DFT results

At the PET-OMAD-S (machine-learned potential) level, AgAuIn2 in I4mm, #107 shows a formation energy from the elements of -0.1 eV atom⁻¹.

At the r2SCAN level, AlCInZr2 in P4/mmm, #123 shows a formation energy from the elements of -0.4 eV atom⁻¹.

According to PET-OMAD-S (machine-learned potential), LiZrPdGa in F-43m has a formation energy from the elements of -0.6 eV atom⁻¹.

At the PBEsol level, NiPtAu8 in P4/m shows a formation energy from the elements of 0.0 eV atom⁻¹.

At the r2SCAN+rVV10 level, SrCdIn2Sn in I4mm (remark: doubtful: it includes the strain energy of another functional's geometry) shows a formation energy from the elements of -0.4 eV atom⁻¹.

According to r2SCAN+SOC, PdSi2Ti2 in Immm, #71 has a formation energy from the elements of -0.8 eV atom⁻¹.

According to HSE06, Ru2SiV in P4/mmm, #123 (remark: doubtful: it includes the strain energy of another functional's geometry) has a formation energy from the elements of -0.7 eV atom⁻¹.

According to HSE06, GaIn2N5Sc2 in R3m, #160 (remark: doubtful: it includes the strain energy of another functional's geometry) has a formation energy from the elements of -0.7 eV atom⁻¹.

According to r2SCAN, BHfSTi in P63mc, #186 has a formation energy from the elements of -1.3 eV atom⁻¹.

At the PET-OMat-S (machine-learned potential) level, CSi13 in I-4m2, #119 shows a formation energy from the elements of 0.1 eV atom⁻¹.

At the MACE-MPA-0 (machine-learned potential) level, AuLiTlY in F-43m, #216 shows a formation energy from the elements of -0.5 eV atom⁻¹.

At the r2SCAN level, vacancy-ordered double perovskite Cs2GeCl6 in Fm-3m shows a formation energy from the elements of -1.7 eV atom⁻¹. As measured, it has a formation enthalpy of -1451 kJ/mol, or -1.671 eV/atom (single crystal, 298 K).

According to HSE06, C4MoTi2W in R3m, #160 (remark: doubtful: it includes the strain energy of another functional's geometry) has a formation energy from the elements of -0.5 eV atom⁻¹.

According to optB86b-vdW, N6Ti4VZr in R3, #146 (remark: doubtful: it includes the strain energy of another functional's geometry) has a formation energy from the elements of -1.7 eV atom⁻¹.

According to LAK, AsLa4 in Pm-3m, #221 has a formation energy from the elements of -0.5 eV atom⁻¹.

At the PBEsol level, In2SSi in I-42d, #122 shows a formation energy from the elements of -0.1 eV atom⁻¹.

At the MACE-MPA-0 (machine-learned potential) level, BaO3Sr2 in Cmcm, #63 shows a formation energy from the elements of -2.7 eV atom⁻¹.

According to MACE-MPA-0+D3(BJ) (machine-learned potential), O6SSrTe in R3, #146 has a formation energy from the elements of -1.6 eV atom⁻¹.

At the r2SCAN level, AlRh2Zn in P4/mmm, #123 shows a formation energy from the elements of -0.9 eV atom⁻¹.

At the SevenNet-l3i5 (machine-learned potential) level, AsBaBiOSr3 in I4mm, #107 shows a formation energy from the elements of -1.5 eV atom⁻¹.

At the r2SCAN+rVV10 level, Pb2SnSrTe4 in P4/mmm, #123 shows a formation energy from the elements of -0.8 eV atom⁻¹.

At the r2SCAN level, Ag2Si in R-3m shows a formation energy from the elements of 0.2 eV atom⁻¹.

According to N12, K4PdPtS4 in Cm, #8 has a formation energy from the elements of -0.8 eV atom⁻¹.

According to r2SCAN, Ba3MgO4 in Pm-3m has a formation energy from the elements of -2.4 eV atom⁻¹.

According to PET-OMat-S (machine-learned potential), As6GaHf4Pb in I-42m, #121 has a formation energy from the elements of -0.6 eV atom⁻¹.

According to r2SCAN+SOC, C3N3TaTi5 in P4mm, #99 has a formation energy from the elements of -1.4 eV atom⁻¹.

According to PBEsol, AlAs2In2Sb in P3m1, #156 has a formation energy from the elements of -0.2 eV atom⁻¹.

According to SevenNet-0 (machine-learned potential), SnTiSi2O7 in C2 has a formation energy from the elements of -2.5 eV atom⁻¹.

According to mBEEF, RhSrZn in P-6m2, #187 has a formation energy from the elements of -0.4 eV atom⁻¹.

At the PBEsol level, Na3PSSe3 in R3m, #160 shows a formation energy from the elements of -0.8 eV atom⁻¹.

According to r2SCAN, Ge3MoNbTi3 in P4mm, #99 has a formation energy from the elements of -0.3 eV atom⁻¹.

At the PBEsol level, F3Li2Na in Immm, #71 shows a formation energy from the elements of -2.8 eV atom⁻¹.